Simulation summary

Si: the Si(001) surface with 4 O and 1 H added, structure 8cf40d
functional: PBEsol
total energy change from the initial state: -0.11 eV

SiO2: α-quartz with 2 O removed, structure 369bde
functional: r2SCAN
total energy change from the initial state: -0.10 eV